Computed values

optB88-vdW//rev-vdW-DF2 predicts that *SiH2F2 → *SiHF2 + *H on the Si/Ti-terminated Ti5Si3(0001) facet (remark: the same calculation in rev-vdW-DF2 missed its lab check; the program warned about an electronic state) has a reaction barrier measured from the adsorbed reactant of 0.77 eV and a transition-state energy relative to the gas-phase reactant of -1.50 eV. ωB97X-D3(BJ) predicts that gas-phase Cu(dmap)2 + CH3 ⟶ Cu(CH3N(CH3)CH2C(CH3)O)(dmap) + CH4 (dmap: 1-dimethylamino-2-propoxide) has a change in entropy from reactants to products at 298 K and 1 bar of 8.2 J/(mol K) and a ΔZPVE from reactants to products of 3.4 kJ/mol. r2SCAN ΔSCF on r2SCAN+rVV10 geometries gives an F atom (bonded to Ga of the surface) of reacted XeF2 (split into Xe (with no bond to the surface), F (on Ga) and F (on As)) on clean (110) surface of GaAs (at a coverage of 0.74/nm²) (remark: not checked against measurements; other products may be lower) a F 1s core-electron binding energy shift (ΔCEBE) relative to F bound to Xe in an isolated XeF2 molecule of -3.16 eV, an initial-state contribution to the fluorine 1s chemical shift from fluorine bonded to xenon in XeF2 vapour of -1.56 eV and a final-state contribution to the F 1s core-level shift relative to F bonded to Xe in gas-phase XeF2 of -1.60 eV. r2SCAN+rVV10 predicts that the band of the antisymmetric deformation of CH3 bonded to N (the lower in wavenumber of 2 such; 2 modes per cell) at the reacting site before the step SiMe3* → SiMe2* + Me* (earlier: SiMe3(NMe2) dissociates at its bond to NMe2) on bare ruthenium (0001) substrate (computational cell 1.0 nm² in area) (remark: such values missed their lab check in r2SCAN+rVV10) has a harmonic vibrational frequency of the band's lowest mode of 1362 cm^-1 and an ω_harm (highest mode of the band) of 1381 cm^-1. DFT (PBEsol) predicts that Ir diffusion along the coincidence interface of Rh(111) with Al-terminated α-Al2O3(0001) (matched at 3:1 surface cells, rotated by 30°, Al2O3 strained by -2.2% and -2.2%) (remark: the same calculation in r2SCAN missed its lab check; an idealized interface; the cell's two interfaces act on each other across the thin layer) has an energy difference between substitutional Ir and the most stable state of Ir there of 0.00 eV and a relative energy of the substitutional Ir–vacancy pair on Rh sites, referenced to the most stable Ir state there of 0.75 eV. r2SCAN+rVV10 gives the reaction Si-N + HCl → Si-Cl + H-N of one molecule with one Si-N bond in amorphous phase of Si4O5N2 (at one 1.75 Å bond picked for a low transition state, with the attacked Si bonded to 2 O and 2 N, and the leaving N to 3 Si at angles of 115° and 129° to the bond, with the molecule beside it, before it reacts) (remark: a learned potential made the glass) a net charge on the attacked Si by Bader partitioning of 3.17 e, a net atomic charge of the leaving N from Bader analysis of -2.30 e, a Bader charge on the Cl atom of the molecule of -0.36 e and a partial charge (Bader) on the transferred H of 0.36 e. hybrid DFT (HSE06) predicts that a defect pair of beryllium incorporated on the silicon sublattice and germanium incorporated on the silicon sublattice (Be_Si–Ge_Si) in 4H-silicon carbide in P63mc (4H polytype, charge -1, spin 1/2, on the hexagonal site of Si and the hexagonal site of Si, about C1 symmetry, nucleus: Be with 3 C at 1.83 to 1.84 Å, part of the defect, 2.23 Å from the atom with the most spin) has a net p-electron spin within the atom's projector augmented-wave sphere of 0.021 electrons. RPBE//rev-vdW-DF2 gives the reaction Ru(acac)2(CO)2* → Ru(acac)(CO)2* + acac* on Al-terminated RuAl(100) precovered with 2.5 CH3 per nm² (1.61 nm² cell, acac: acetylacetonate) (remark: any barrier to entering the layer is left out) a transition-state energy relative to the gas-phase reactant of -0.78 eV. transition-state theory with Eckart tunneling on PBE0-D3(BJ)//ωB97X-D3(BJ) predicts that the gas-phase ligand exchange Ru(CH3)Cp(CO)2 + AlCl3 → RuCpCl(CO)2 + Al(CH3)Cl2 (remark: not checked against measurements) has a log10 rate constant (cm3 molecule-1 s-1, 100 °C, high-P limit) of -20.7, a log10 rate constant (cm3 molecule-1 s-1, 200 °C, high-P limit) of -19.5, a log10 rate constant (cm3 molecule-1 s-1, 300 °C, high-P limit) of -18.8 and a log10 rate constant (cm3 molecule-1 s-1, 400 °C, high-P limit) of -18.2. DFT (r2SCAN) gives a Ga atom (bonded to 5 O; 3.34 Å from the defect) at interstitial H (charge -1; as H on metal; nearest metals Ga at 1.7 Å, Zn at 1.8 Å, Ga at 2.8 Å, Ga at 3.0 Å and Ga at 3.1 Å) in amorphous In-Ga-Zn oxide (In:Ga:Zn = 1:4:1) (remark: such values missed their lab check; a learned potential made the glass; usually not the lowest form at this charge) a gallium-71 quadrupolar coupling C_Q of -21.6 MHz and an electric field gradient asymmetry parameter of 0.70. r2SCAN+rVV10//rev-vdW-DF2 predicts that the dissociation of adsorbed N(CH3)2 into adsorbed CH3NCH2 and H on Pt(111) (remark: not checked against measurements) has an energy change of the surface reaction, each species adsorbed on its own of -0.62 eV. ωB97X-D3(BJ) predicts that the pre-reaction complex of the gas-phase protolysis HfI4 + PH3 → Hf(PH2)I3 + HI (singlet state) has a scissile Hf–I bond distance of 2.68 Å, a Hf-I Mayer bond order (bond broken by the reaction) of 1.12, a scissile H–P bond distance of 1.41 Å, a H-P Mayer bond order (bond broken by the reaction) of 0.95, a r(Hf–P) for the bond made in the reaction of 2.74 Å and a Mayer bond order of the new Hf–P bond made by the reaction of 0.51. G0W0@ωB97X-D3(BJ)//ωB97X-D3(BJ) gives gaseous ZnMe(OSiH3) (name: methyl(siloxo)zinc) (remark: not checked against measurements) an IE of occupied level 2, numbered from the top with degenerate levels merged of 11.3 eV, an IE of occupied level 3, numbered from the top with degenerate levels merged of 13.0 eV, an IE of occupied level 4, numbered from the top with degenerate levels merged of 13.8 eV, an IE of occupied level 5, numbered from the top with degenerate levels merged of 14.2 eV, an IE of occupied level 6, numbered from the top with degenerate levels merged of 16.7 eV and an IE of occupied level 7, numbered from the top with degenerate levels merged of 17.5 eV. DFT (r2SCAN) predicts that zirconium interstitial in amorphous Si3N4 (q = 0, cell-to-cell mean) (remark: not checked against measurements; a learned potential made the glass; an electronic state is unsure; the guest binds to a flaw of the glass in some cells; a lower path may be missing) has an energy barrier to migrate 10 Å from the most stable site of 5.41 eV. LAK on r2SCAN geometries predicts that Zn2SnO4 (P4122) with 12.5% of the Sn sites occupied by Ce (1.5×10²¹ cm⁻³) (periodic dopants in the neutral charge state, lattice vectors of the r2SCAN-relaxed undoped host, spin-orbit effects omitted) (remark: not checked against measurements) has a number of mobile carriers per dopant in the bands of the host of 0.00. r2SCAN+rVV10//rev-vdW-DF2 gives atomic H adsorbed on Al/Sc-terminated Al3Sc(111) precovered with 3.0 (Cp) per nm² (slab area 2.03 × 10⁻¹⁴ cm² per cell) (remark: the same calculation in rev-vdW-DF2 missed its lab check on clean surfaces; the surface itself rearranges; may include a further rebuilding of the surface; the clean surface's cell may differ in width) a ΔΔE_ads vs. clean surface (positive = weaker binding) of 0.12 eV. LAK on r2SCAN+rVV10 geometries predicts that 2H-MoTe2 (P63/mmc) with a substitutional Br_Te density of 4.1×10²⁰ cm⁻³ (1.56% of the Te sublattice) (layered bulk, q = 0 dopants in a periodic supercell, cell fixed at the host r2SCAN+rVV10 lattice, dopant site 3m, spin-orbit coupling not included) (remark: not checked against measurements; another form is close in energy, and other methods may prefer it) has a free electrons per dopant of 1. DD-RSH-CAM predicts that rhodium incorporated on the gallium sublattice (Rh_Ga) in luzonite Ga0.75Al0.25As (alloy with an ordered atomic arrangement) (remark: less sure for a partly filled d or f shell; a charge may not be stable) has a (2+/1+) CTL above the VBM of 0.05 eV, a (2+/1+) CTL below the CBM of 1.84 eV, a (1−/2−) CTL above the VBM of 1.74 eV and a (1−/2−) CTL below the CBM of 0.16 eV. r2SCAN+rVV10 predicts that a zero-bias junction of FE Hf0.5Zr0.5O2(001) (Pca2_1) with N-terminated TiN(111) on both sides (8 cation layers thick, ordered alloy, rock-salt TiN strained to match the film, abrupt interfaces, single domain, polarization referenced to cubic fluorite, 1/2 extra O per outermost cation at the top interface, polarization pointing toward that interface) (remark: not checked against measurements; an electrode reconstructed) has a mid-film out-of-plane polarization as a fraction of the bulk value of 106 %. DFT (r2SCAN) predicts that a defect pair of magnesium incorporated on the indium sublattice and silicon incorporated on the indium sublattice (Mg_In–Si_In) in c-indium oxide (global-minimum configuration found for each charge state) (remark: not checked against measurements) has a relaxation volume in charge state 0 of -12.5 Å³, a (dE_f/dε_∥)_min over orientations, (001) biaxial strain, tension positive, q = 0 of 67 meV/%, an upper bound over defect orientations of the formation energy change per unit tensile biaxial strain in the (001) plane, defect charge 0 of 178 meV/%, a dE_f/dε for uniaxial stress ∥ [110] (ε > 0 in tension, q = 0, min. over orientations) of -5 meV/% and a rate of change of the formation energy with uniaxial-stress tensile strain along [110], q = 0, highest value over orientations of 65 meV/%. r2SCAN+rVV10 gives Pbcn-phase Hf0.5Zr0.5O2 with Al and Mo substituting 12.5% and 6.25% of the cations, respectively (zero stress, one Hf13Zr13Al4Mo2O64 special quasirandom structure (SQS)) a mean Bader charge on Al atoms of 2.60 e, a mean Bader charge on Hf atoms of 2.73 e, a mean Bader charge on Zr atoms of 2.69 e, a mean Bader charge on Mo atoms of 2.88 e and a mean Bader charge on O atoms of -1.35 e. TASK on r2SCAN+rVV10 geometries predicts that Zn_In-substituted γ-InSe (R3m) at an Zn fraction of 2% on the In site, 3.4×10²⁰ cm⁻³ (3D bulk layered phase, charge-neutral ordered dopants, site bonded to 3 Se and 1 In, lower half of its layer along z, undoped r2SCAN+rVV10 cell, 3m dopant site, no spin-orbit) (remark: the same calculation in HSE06 missed its lab check; another form is close in energy, and other methods may prefer it) has a Burstein–Moss shift of the undoped host at the same hole concentration in the rigid-band approximation of 0.466 eV, a rigid-band optical mass of the undoped host at the same hole density of 0.526 m0 and an unscreened ħω_p (undoped host, rigid bands, same hole concentration) of 0.944 eV. PBEsol on r2SCAN+rVV10 geometries predicts that a shorted capacitor of polar (Pca21) Hf0.5Zr0.5O2 (001) between Ta-ended TaN(111) electrodes (8 cation planes thick, ordered alloy, rock-salt TaN strained to fit the film, abrupt single-domain model, polarization counted from cubic fluorite, with 1 O removed for each outermost cation at its top interface) (remark: not checked against measurements; an electrode reconstructed) has a ΦBn(P↑) − ΦBn(P↓), averaged over both interfaces of -0.83 eV and an energy per unit area for upward polarization relative to downward of 0.14 J m-2. HSE06 on r2SCAN geometries gives a Ga atom (bonded to 5 O; 3.74 Å from the defect) at an O vacancy (charge +2; the missing O was bonded to 3 Ga; nearest metals Ga at 2.0 Å, Ga at 2.2 Å, Ga at 2.3 Å, Ga at 3.2 Å and In at 3.5 Å) in amorphous In-Ga oxide (In:Ga = 1:1) (remark: such values missed their lab check; a learned potential made the glass; the sign means little, as η is near 1) a gallium-71 quadrupolar coupling C_Q of 21.3 MHz.